DFT results

According to PBEsol, B incorporated on the C sublattice in Y2CN2O2 (P63/mmc, no. 194) (substituted fraction x = 1/6) has a substitution energy of 1.08 eV. According to PET-MAD-S 1.6 (machine-learned potential), Ta incorporated on the Hf sublattice (14-fold site) in Hf4O (C2/c, no. 15) (substituted fraction x = 1/24) has a substitution energy of 0.67 eV. At the PBEsol level, Pb substituting for Sn in Sc5Ga2Sn (Fmmm) (1 in 4) shows a substitution energy of 0.53 eV. At the r2SCAN level, Co incorporated on the Cu sublattice in CuInSiTe4 (I-4, no. 82) (substituted fraction x = 1/5) (remark: doubtful: the run may have ended in a false, metastable or unconverged electronic or spin state) shows a substitution energy of 0.97 eV. According to r2SCAN, La incorporated on the Mg sublattice in MgCd3Zn2O6 (R3, no. 146) (substituted fraction x = 1/4) has a substitution energy of -1.96 eV. At the PBEsol level, Zn incorporated on the Al sublattice (site 1 of 3) in Ni4AuAl3 (P4/mmm, no. 123) (substituted fraction x = 1/12) shows a substitution energy of 0.83 eV. At the rev-vdW-DF2 level, Li incorporated on the Ga sublattice in SC16 GaAs (substituted fraction x = 1/32) (remark: doubtful: it includes the strain energy of another functional's geometry) shows a substitution energy of 0.07 eV. According to PBEsol, Ga incorporated on the Sn sublattice in La4SnSb2 (I-42d, no. 122) (substituted fraction x = 1/4) has a substitution energy of 0.85 eV. According to PET-OMat-S (machine-learned potential), Pd substituting for Ir in TiFeIrGa (F-43m) (1 in 8) has a substitution energy of 0.57 eV. According to rVV10, Sb incorporated on the Se sublattice (next to 1 Mo and 2 Nb) in NbMo3S6Se2 (Pm, no. 6) (substituted fraction x = 1/4) has a substitution energy of 1.65 eV. According to N12, Ni incorporated on the Rh sublattice (14-fold site) in Y2Rh5As2 (P4/mmm, no. 123) (substituted fraction x = 1/20) has a substitution energy of 0.34 eV. At the r2SCAN level, W incorporated on the Si sublattice (site 1 of 5) in SiC (P3m1, no. 156) (substituted fraction x = 1/20) (remark: doubtful) shows a substitution energy of 4.67 eV.